- pristine Mo(110) slab, band of the bend of CH bonded to two C and two Mo (mixed with the bend of CH bonded to two C and Mo; C-C stretch of CH bonded to two C and Mo; the 4th highest in wavenumber of 7 such; 2 modes per cell) at the reacting site before the step C5H5* → C5H4* + H* (earlier: Cp is adsorbed alone), 1.1 nm² supercell: rev-vdW-DF2 (remark: not checked against measurements) infrared intensity (per cell, field normal to the surface) 1.1 km/mol
- A-type lanthanum(III) oxide, Sn_La center, charge -2, spin 1/2, about C1 symmetry, nucleus: La with 7 O at 2.32 to 2.81 Å, 4.03 Å from the atom with the most spin, mean of 2 alike: r²SCAN on HSE06 geometries (remark: this charge is never the stable one; the isotropic part lacks core polarization) isotropic ¹³⁹La hyperfine coupling a 19.2 MHz, axial ¹³⁹La hyperfine coupling b (A∥ = a + 2b) 2.39 MHz
- [Sc(C₆H₄O₂)(OH)(H₂O)₃](aq), distorted octahedral, singlet, ligand bound by 2 phenolic O; ligand, in any protonation state: catecholate: B3LYP-D4/C-PCM with no outer waters O-H bond length of the most positive H 0.971 Å, zero-point energy 446.1 kJ/mol, coordination number of Sc 6
- (101̄0) face of AlN whose topmost Al atoms each carry one NH₂ and whose topmost N atoms each carry one H, band of the Al-N stretch of NH2 bonded to Al and Hf (one mode per cell) at the reacting site after the step N-H* + Hf(NMe2)4 → N-Hf(NMe2)3* + HNMe2, 0.9 nm² supercell: rev-vdW-DF2 (remark: the product may have lower forms) harmonic wavenumber 666 cm-1
- reaction AlH(CH3)2* → Al(CH3)2* + H* on Al-terminated RuAl(100) precovered with 1.9 dmbd per nm², 1.61 nm² cell, dmbd: 2,3-dimethylbutadiene: optB88-vdW//rev-vdW-DF2 (remark: this method puts whole depositions too far uphill; the program warned about an electronic state) reaction energy (each species adsorbed separately) 0.47 eV
- amorphous In-Zn-O with In:Zn = 1:2, O atom (neighbours Zn at 1.93 Å (which has 4 O), Zn at 2.01 Å (5 O), Zn at 2.10 Å (4 O), In at 2.14 Å (5 O); 2.03 Å from the defect) at an O vacancy (charge +2; the missing O was bonded to 2 In and 2 Zn; nearest metals In at 2.4 Å, In at 2.4 Å, Zn at 2.5 Å, Zn at 2.5 Å and Zn at 2.8 Å): DFT (r2SCAN) (remark: such values missed their lab check; a learned potential made the glass; includes a lasting rearrangement of the glass) quadrupole coupling C_Q of ¹⁷O 3.27 MHz, field-gradient asymmetry η 0.82
- a-SiO₂ with 4.1 OH/nm², reaction O-H* + O-GeCl3* → (O)2GeCl2* + HCl (later ligand exchange; following O-H* + GeCl4 → O-GeCl3* + HCl; the grafted Ge is bonded to one O of the surface), surface cell area 1.45 nm²: ωB97M-V//r²SCAN+rVV10 (remark: r2SCAN+rVV10 missed its lab check on barriers; a higher saddle may lie on the way; one patch of a glass that a learned potential made) activation barrier 1.41 eV, reverse barrier (from the adsorbed products) 0.98 eV
- clean m-HfO₂(1̄11), reacted SiBr4 (split into Br3Si (on Hf and O) and Br (on Hf)), adsorption density 0.76 nm⁻²: r²SCAN on r²SCAN+rVV10 geometries (remark: other products may be lower) shift of the vacuum level by the adsorbate (relative to the adsorbate-free surface) 0.01 eV
- gas-phase dissociative ionization e⁻ + Zr(OMe)3(SMe) → Zr(OMe)3 + SMe⁺ (rearranged) + 2 e⁻: B2GP-PLYP-D3(BJ)//ωB97X-D3(BJ) (remark: not checked against measurements) thermochemical threshold energy at 0 K 11.62 eV
- second transition state in the aqueous cleavage of the Si-O bond of Si(OH)3-OAs(OH)2 (a cluster model of arsenic-doped oxide) by HO2⁻ (keeping its O-O bond), 3 further explicit waters, etchant at 1 mol/L, associative path; at this point: Si-O breaks: ωB97M-V/SMD//B3LYP-D4 Si-O Wiberg bond order (bond to the leaving group) 0.25, intrinsic atomic orbital charge on the central Si 1.86 e, intrinsic atomic orbital charge on the leaving O -0.94 e
- amorphous Ga-Zn-O with Ga:Zn = 1:5, Zn atom (bonded to 4 O at 1.98 to 2.04 Å) (the higher in coupling of 2 such), quenched structure 6, no defects: LAK on r²SCAN geometries (remark: such values missed their lab check; a learned potential made the glass) quadrupole coupling C_Q of ⁶⁷Zn 37.3 MHz
- cobalt disilicide, close-packed step with a triangular microfacet (type B) between (111) terraces, fluorite structure, unreconstructed, single-layer step: r²SCAN+rVV10 on rescaled PBEsol geometries (remark: this method missed its lab check) step formation energy per length (extrapolated to an isolated step from terraces 4.3 to 14.1 Å wide) 174.2 meV/Å
- polar orthorhombic Pca2_1 phase of HfO₂ with 12.5% of its cations replaced by Y clustered on neighbouring sites and 3.12% of its O sites vacant for charge compensation, unclamped Hf₂₈Y₄O₆₂ supercell, homogeneous polarization inversion that interconverts the polar and nonpolar layers: DFT-LDA (remark: not checked against measurements) switching barrier 56.6 meV per formula unit, energy of the reversed state relative to the start, with the dopants left in place 48.9 meV per formula unit, spontaneous polarization (half the charge switched along c) 43.9 μC/cm²
- polar Pca2_1 Hf₀.₅Zr₀.₅O₂(001) slab between the N faces of two TiN(111) electrodes shorted together, 8 cation planes thick, ordered alloy, rock-salt TiN strained to fit the film, abrupt single-domain model, polarization counted from cubic fluorite, with 1/2 H added for each outermost cation at its top interface, polarized away from the top interface, at the interface that the polarization points away from: r²SCAN+rVV10 (remark: not checked against measurements; an electrode reconstructed; the film reconstructed here) areal density of contacts from the film's Zr to the electrode's Ti 5.0 per nm², shortest length of contacts from the film's Zr to the electrode's Ti 3.10 Å, mean length of contacts from the film's Zr to the electrode's Ti 3.56 Å, areal density of contacts from the film's Hf to the electrode's Ti 6.3 per nm², shortest length of contacts from the film's Hf to the electrode's Ti 3.11 Å, mean length of contacts from the film's Hf to the electrode's Ti 3.73 Å
- amorphous Ga-Zn-O with Ga:Zn = 2:1, Ga atom (bonded to 4 O; 3.06 Å from the defect) at an O vacancy with one H 3.6 Å away (charge -1; as H on metal; the missing O was bonded to 2 Ga and 1 Zn; the metals nearest to the vacant site are Ga at 1.5 Å, Ga at 1.6 Å, Zn at 2.1 Å, Ga at 3.2 Å and Ga at 3.2 Å): DFT (r2SCAN) (remark: not checked against measurements; a learned potential made the glass; metals trap two of the electrons; includes a lasting rearrangement of the glass; without the cell's charged background, about 0.2 eV higher per unit of positive charge; with the core hole its sign may differ) initial-state Ga 1s binding-energy shift (relative to its element's mean in the defect-free film) 0.04 eV, initial-state Ga 1s binding-energy shift (relative to the same atom without the defect) -0.04 eV
- third saddle point along the reaction path for Si–O bond rupture by H₃PO₄ in water-solvated SiF₃-OSiF₃ (cluster model for SiO₂), 3 further explicit waters, etchant at 1 mol/L, associative path; at this point: Si-O breaks and 2 H transfers: B3LYP-D4/C-PCM Si-O distance (bond to the leaving group) 2.865 Å, magnitude of the imaginary frequency 42 cm-1
- bare β-Si3N4(0001), reaction Ti(NMe2)3* → Ti(NMe2)2* + NMe2* (further dissociation; following Ti(NMe2)4 → Ti(NMe2)3* + NMe2*; the grafted Ti is bonded to three N of the surface), 1.50 nm² cell: transition-state theory on RPBE//r²SCAN+rVV10 (remark: not checked against measurements; the saddle may be that of another motion) log10 of the rate constant of crossing the barrier in s⁻¹ (from the start of the path, 100 °C) 4.6, log10 of the rate constant of crossing the barrier in s⁻¹ (from the start of the path, 200 °C) 6.4, log10 of the rate constant of crossing the barrier in s⁻¹ (from the start of the path, 300 °C) 7.5, log10 of the rate constant of crossing the barrier in s⁻¹ (from the start of the path, 400 °C) 8.4
- interfacial Co at coincident Ir(111)/TiN(001), most favorable segregation site, 1 solute per 1.02 nm², supercell with 16:11 surface cells, rotation angle 4.3°, in-plane strains in TiN of 3.6% and 0.3%: DFT (r2SCAN) (remark: an idealized interface, with no sites tried inside the TiN) shortest Co-Ir distance from the solute 2.61 Å, Bader charge of the Co solute 0.61 e, Hirshfeld magnetic moment of the Co solute 1.94 μB, Voronoi volume of the Co solute 13.7 Å³
- bromine-modified Y₂O₃(111) (bixbyite, bare starting surface, 1.5 substitutions/nm², each replacing one O with 2 Br), surface unit cell of 1.94 nm²: r²SCAN+rVV10 mean Bader charge before the modification (surface Y bonded to 1 Br of the added atoms) 2.19 e, mean Bader charge after the modification (surface Y bonded to 1 Br of the added atoms) 2.20 e, mean length of the intact back bonds to O before the modification (surface Y bonded to 1 Br of the added atoms) 2.263 Å, mean length of the intact back bonds to O after the modification (surface Y bonded to 1 Br of the added atoms) 2.266 Å
- 4H-silicon carbide, (Be_Si + N_C) complex, 4H polytype, charge -1, on the Si site with 4 C at 1.89 to 1.90 Å and the C site with 4 Si at 1.88 to 1.90 Å, atom: N with 3 Si at 1.82 Å and 1 Be at 2.09 Å, part of the defect: DFT (r2SCAN) Bader charge of N (ground state) -2.31 e
- aqueous-phase scission of the Si-C linkage by HF with H₃O⁺ in the Si(OH)₂F-CH₃ cluster representing a low-κ organosilicate dielectric, 3 more waters included explicitly, 1 mol dm⁻³ etchant with its components already associated, proceeds associatively: ωB97M-V/C-PCM//B3LYP-D4 (remark: this method missed its lab check; the change with temperature is unreliable) log10 of the Eyring rate per bond in s⁻¹ (80 °C, 1 mol/L of preassociated etchant) -11.9
- hydroxylated monoclinic ZrO₂(1̄11) surface (4.5 bridging OH/nm²), Si atom (bonded to 2 H and 2 Cl, and to 2 O of the surface) of intact adsorbed SiH2Cl2, adsorption density 0.75 nm⁻²: HSE06 ΔSCF on r²SCAN+rVV10 geometries (remark: not checked against measurements; at best metastable, as a reacted form is lower; a bond of the surface opens) core-level Si 2p3/2 binding-energy shift (relative to Si bonded to 2 H and 2 Cl in gaseous SiH2Cl2) -2.52 eV
- N dangling bond (backed by three Ga) near the interface of Si₃N₄ on GaN(11̄00), GaN side of interface 1, d = 0.8 Å: hybrid DFT (HSE06) (remark: one site in one model; the carrier is trapped on other atoms nearby; this method failed its lab check on Si and SiC) effective correlation energy U (charge 0) 0.63 eV
- silicon impurity diffusion along the Σ7 [1̄11](321) STGB of FCC rhodium: RPBE (remark: the same calculation in r2SCAN missed its lab check) activation energy including any defect formation (along [-111]) 1.94 eV, activation energy including any defect formation (along [1-45]) 2.08 eV
- reaction MoF6(g) + 14 SiHCl3(g) → MoSi2(s) + 21/2 SiCl4(g) + 3/2 SiF4(g) + 7 H2(g): ωB97M(2) with measured sublimation enthalpies and rev-vdW-DF2's formation energy of the solid (remark: the same calculation in ωB97M-V missed its lab check) reaction enthalpy at 298 K -9.50 eV
- amorphous In-Ga-Zn oxide (In:Ga:Zn = 3:2:1), O atom (bonded to 2 Ga and 1 Zn; 2.86 Å from the defect) at interstitial H (charge -1; as H on metal; nearest metals Zn at 1.7 Å, Zn at 1.8 Å, Ga at 3.1 Å, Zn at 3.1 Å and Ga at 3.2 Å): DFT (r2SCAN) (remark: not checked against measurements; a learned potential made the glass; usually not the lowest form at this charge; without the cell's charged background, about 0.2 eV higher per unit of positive charge; with the core hole its sign may differ) initial-state O 1s binding-energy shift (relative to its element's mean in the defect-free film) 0.14 eV, initial-state O 1s binding-energy shift (relative to the same atom without the defect) -0.16 eV
- amorphous In-Ga oxide (In:Ga = 3:1), O atom (neighbours Ga at 1.97 Å (which has 5 O), In at 2.24 Å (4 O), In at 2.24 Å (6 O), In at 2.28 Å (5 O); 2.61 Å from the defect) at an O vacancy (charge 0; the missing O was bonded to 3 In and 1 Ga; nearest metals In at 1.7 Å, In at 2.0 Å, Ga at 2.4 Å, In at 2.7 Å and In at 3.6 Å): r²SCAN with a full core hole (remark: such values missed their lab check; a learned potential made the glass) shift of the onset of the O K-edge absorption (relative to the same atom without the defect) -0.19 eV, shift of the centroid of the O K-edge absorption (relative to the same atom without the defect) 0.07 eV
- N_O near the a-Al₂O₃/a-InGaZnO₄ interface, at a depth of 6.6 Å in amorphous InGaZnO₄ from interface 2, with 2 Ga, 1 In and 1 Zn nearest neighbors: hybrid DFT (HSE06) (remark: one site in one model; this method missed its lab check) isotropic N-14 hyperfine coupling of the atom with the most spin (charge state +4) 36.9 MHz
- gaseous InMe(NH3), name: ammine(methyl)indium: binary-encounter-Bethe (BEB) theory on G0W0 levels//ωB97X-D3(BJ) (remark: not checked against measurements) electron-impact ionization rate coefficient (Maxwellian electrons, kT = 2 eV) 1.4e-15 m³/s, electron-impact ionization rate coefficient (Maxwellian electrons, kT = 3 eV) 6.4e-15 m³/s, electron-impact ionization rate coefficient (Maxwellian electrons, kT = 5 eV) 2.7e-14 m³/s, electron-impact ionization rate coefficient (Maxwellian electrons, kT = 10 eV) 1e-13 m³/s
- amorphous InGaZnO₄ quenched at 270 K/ps, Zn atom (neighbours O at 1.93, 1.94 and 2.01 Å; nearest metal Ga at 2.71 Å; 2.25 Å from the defect) at an O vacancy holding one H (charge 0; as H on metal; the missing O was bonded to 1 In, 1 Ga and 1 Zn; nearest metals Ga at 1.3 Å, Zn at 2.2 Å, In at 2.3 Å, In at 3.1 Å and Ga at 3.5 Å): LAK on r²SCAN geometries (remark: not checked against measurements; a learned potential made the glass; it may ionize in a larger cell; the isotropic part lacks core polarization; this form is never the stable one in HSE06) isotropic ⁶⁷Zn hyperfine coupling 107 MHz, principal ⁶⁷Zn hyperfine value (smallest in size) 96.0 MHz, principal ⁶⁷Zn hyperfine value (middle in size) 100 MHz, principal ⁶⁷Zn hyperfine value (largest in size) 125 MHz
- the aqueous cleavage of the Ge-N bond of GeF3-NHGe(OH)3 (a cluster model of the oxidised surface of a nitride of Ge) by OH⁻, 3 further explicit waters, etchant at 1 mol/L, associative path: ωB97M-V/C-PCM//B3LYP-D4 (remark: this method missed its lab check) Gibbs energy of the fifth transition state relative to the separated reactants (Ge-N breaks, 25 °C) -117.9 kJ/mol, Gibbs energy of the product complex relative to the separated reactants (25 °C) -122.1 kJ/mol
- reaction SiH* → H* + Si* on Si-terminated Mo3Si(110) precovered with 14.8 Si per nm², 1.35 nm² surface supercell: harmonic transition-state theory on RPBE//rev-vdW-DF2 (remark: the surface itself rearranges; the layer has a lower arrangement that the search missed) log10 of the backward rate constant in s⁻¹ (300 °C, per site at unit coverages) 7.0